First-principles data

the nickel uranium oxide NiU3O10 (space group P-1, #2) was studied in r2SCAN+U, where its net magnetization equals 0.00 μ_B/atom.